With HSE06 ΔSCF on r²SCAN geometries, we obtain for the O atom (of those within 4 Å) whose 1s level changes most at interstitial H (charge -1) in amorphous InGaZnO4 quenched at 270 K/ps (remark: not checked against measurements; a learned potential made the glass; without the cell's charged background, about 0.2 eV higher per unit of positive charge; some sites aren't minima in HSE06; some sites include a lasting rearrangement of the glass; most sites probably have a lower form) a ΔE_B(O 1s) relative to the O average in the defect-free film (mean of the 4 sites coordinated to 1 In, 1 Ga and 1 Zn) of -0.19 eV and a ΔE_B(O 1s) relative to the O average in the defect-free film (mean of the 4 sites coordinated to 1 In, 1 Ga and 2 Zn) of -0.34 eV.
Calculations on an O atom (in O2; bonded to O, and to Si of the surface; one of 2 alike) of reacted O2 (inserted into a surface Si-Si bond) on Si0.5Ge0.5(100), with OH on each dimer's Si and H on its Ge, on alternate sides of the row (coverage 0.82 per nm²) with r²SCAN ΔSCF on r²SCAN+rVV10 geometries (remark: not checked against measurements; one random arrangement of the alloy; other products may be lower; less sure, as electrons probably drifted into a level that the hole pulls down) yield an O 1s chemical shift referenced to the oxygen atom bonded to 2 H in the free H2O molecule of -3.86 eV and a screening contribution to the O 1s binding energy shift with respect to O bound to 2 H atoms in gaseous H2O of -5.12 eV.
With r²SCAN ΔSCF, we obtain for sulfur substituting for oxygen adjacent to magnesium substituting for silicon in alpha-quartz silica (charge 0, atom: O with 1 Si at 1.68 Å, 1 S at 1.74 Å and 1 Mg at 2.06 Å, 1.3 Å from the defect) (remark: such values missed their lab check) a ΔBE(O 1s) vs. defect-free bulk of 0.73 eV, an initial-state contribution to the O 1s core-level shift relative to the perfect crystal of 1.52 eV and a core-hole screening component of the oxygen 1s XPS chemical shift vs. the defect-free crystal of -0.79 eV.
With HSE06 ΔSCF on r²SCAN geometries, we obtain for the O atom (of those within 4 Å) whose 1s level changes most at an O vacancy (charge +2) in amorphous In-Ga oxide (In:Ga = 3:1) (remark: not checked against measurements; a learned potential made the glass; without the cell's charged background, about 0.2 eV higher per unit of positive charge; some sites include a lasting rearrangement of the glass) a ΔE_B(O 1s) relative to the O average in the defect-free film (mean of 16 sites) of 0.40 eV, a lowest O 1s core-level shift among 16 sites, relative to the mean O 1s binding energy of the defect-free film of -0.12 eV, an E_b(O 1s, highest of 16 sites) − E_b(O 1s, defect-free film mean) of 1.15 eV, a ΔE_B(O 1s) averaged over the 5 sites with a first coordination shell of 2 In and 1 Ga, measured from the mean O value in the film without defects of 0.33 eV, a ΔE_B(O 1s) averaged over the 4 sites with a first coordination shell of 3 In and 1 Ga, measured from the mean O value in the film without defects of 0.27 eV and an O 1s core-level shift (CLS) averaged over the 4 sites with 4 In as bonded neighbours and referenced to the mean O binding energy in the defect-free film of 0.34 eV.
Calculations on an O atom (of a hydroxyl; neighbours In at 2.22 Å (which has 5 O), In at 2.28 Å (6 O), In at 2.42 Å (5 O); H at 0.973 Å; 0.97 Å from the defect) at interstitial H (charge +1; as a hydroxyl; nearest metals In at 2.6 Å, In at 2.8 Å, In at 2.9 Å, In at 3.0 Å and Ga at 3.1 Å) in amorphous In-Ga-Zn oxide (In:Ga:Zn = 2:2:1) with LAK ΔSCF on r²SCAN geometries (remark: a learned potential made the glass; without the cell's charged background, about 0.2 eV higher per unit of positive charge) yield an O 1s core-level shift (CLS) from the mean O binding energy in the pristine film of 1.66 eV.
Calculations on an O atom (bonded to 1 H at 0.96 Å and 3 Zr at 2.21 to 2.40 Å; bonded to the added H; 0.5 Å into the amorphous ZrO2 from the interface) at interstitial H (charge +1; at the interface) in a stack of non-crystalline ZrO2 layer over a non-crystalline Al2O3 underlayer with HSE06 ΔSCF (remark: atoms' shifts narrowly missed their lab check; one small model of the interface) yield an O 1s core-electron binding energy shift (ΔCEBE), zeroed at the interior average of the amorphous ZrO2 film without the defect of 2.66 eV.
Calculations on an O atom (in Cl2HHfO; bonded to H and Hf; accepting an H bond from O) of the adsorbed product of the step O-HfCl3* + H2O → O-HfCl2(OH)* + HCl (earlier: HfCl4 binds at O-H and loses Cl as HCl) on hydroxylated α-Al2O3(0001), with 15.3 bridging OH per nm² (coverage 0.73 per nm²) with r²SCAN ΔSCF on r²SCAN+rVV10 geometries (remark: not checked against measurements; the product may have lower forms) yield an O 1s chemical shift referenced to the oxygen atom bonded to 2 H in the free H2O molecule of -4.10 eV, an O 1s BE shift, initial-state part (reference: O bonded to 2 H in gas-phase H2O) of -1.31 eV and a screening contribution to the O 1s binding energy shift with respect to O bound to 2 H atoms in gaseous H2O of -2.79 eV.
With HSE06 ΔSCF on r²SCAN geometries, we obtain for an O atom (neighbours Ga at 1.88 Å (which has 5 O), Zn at 2.01 Å (4 O), Zn at 2.02 Å (4 O), Ga at 2.07 Å (4 O); 2.43 Å from the defect) at interstitial H (charge -1; as H on metal; nearest metals Ga at 1.5 Å, Zn at 2.6 Å, Ga at 3.0 Å, Ga at 3.0 Å and Ga at 3.1 Å) in amorphous 1:3:2 indium-gallium-zinc oxide (remark: not checked against measurements; a learned potential made the glass; usually not the lowest form at this charge; without the cell's charged background, about 0.2 eV higher per unit of positive charge) an O 1s core-level shift (CLS) from the mean O binding energy in the pristine film of -0.12 eV.